Within r2SCAN+SOC, the neutral v_Ga defect (site 4 of 4) in tetragonal Ga7As6Sb [I-4m2] (28-atom cell, from the pure elements) (remark: doubtful: it includes the strain energy of another functional's geometry) is found to have an energy of formation of 3.74 eV.

Within HSE06, a neutral As vacancy (4-fold site) in Al3B3P4As2 [P3m1] (48-atom cell, from the pure elements) (remark: doubtful: it includes the strain energy of another functional's geometry) is found to have an energy of formation of 1.96 eV.

Within PBEsol, the neutral Sb_Sn defect in orthorhombic ZnGaSnSb3 [Imm2] (30-atom cell, from the pure elements) is found to have an energy of formation of 0.80 eV.

Within PBEsol, the neutral v_Cd defect (site 1 of 6) in orthorhombic ordered CdSe0.5Te0.5 [Pmm2] (24-atom cell, from the pure elements) is found to have an energy of formation of 3.22 eV.

The neutral v_N defect (site 1 of 2) in rhombohedral Sc5N4 [R-3m] (36-atom cell, N-rich) was studied in SevenNet-0 (machine-learned potential), where its energy of formation equals 4.19 eV.

Within HSE06, the neutral Zn_Cd defect in tetragonal CdZn2SeTe2 [I-4m2] (30-atom cell, from the pure elements) (remark: doubtful: it includes the strain energy of another functional's geometry) is found to have an energy of formation of -0.14 eV.

Within PET-OMat-S (machine-learned potential), a neutral N vacancy (site 1 of 4) in Ti4NbCN4 [R3m] (40-atom cell, from the pure elements) is found to have an energy of formation of 2.63 eV.

The neutral v_Ge defect (site 4 of 13) in monoclinic ordered Sn0.1875Ge0.8125 [Cm] (48-atom cell, Ge-rich) was studied in HSE06 (remark: doubtful: it includes the strain energy of another functional's geometry), where its energy of formation equals -0.08 eV.

The neutral In_Sb defect (site 3 of 7) in rhombohedral InGa6Sb7 [R3m] (42-atom cell, from the pure elements) was studied in PBEsol (remark: doubtful: it relaxed to a cell whose proportions differ from the given one's by over 8%), where its energy of formation equals 1.19 eV.

Within HSE06, the neutral v_Al defect (site 2 of 3) in tetragonal NbRu5NiAl5 [I-4m2] (24-atom cell, from the pure elements) (remark: doubtful: it includes the strain energy of another functional's geometry) is found to have an energy of formation of 4.80 eV.

Within HSE06, the neutral v_Mg defect in tetragonal magnesium germanium phosphide (MgGeP2) [P-4m2] (32-atom cell, from the pure elements) (remark: doubtful: it includes the strain energy of another functional's geometry) is found to have an energy of formation of 3.79 eV.

A neutral Li interstitial in Ba2SnTe3 [P-3m1] (24-atom cell, from the pure elements) was studied in MACE-MPA-0 (machine-learned potential), where its energy of formation equals -0.76 eV.